Computed values

Formula & Space group & Case & Theory & net Bader charge of manganese [e] & Atomic magnetic moment of manganese [μB] & V$_{rel}$ [Å3] & Nearest Mn–Os separation [angstrom] \\
\hline
Os & P63/mmc & Mn on Os's site & r2SCAN meta-GGA & 0.77 & 2.75 & -1.3 & 2.67 \\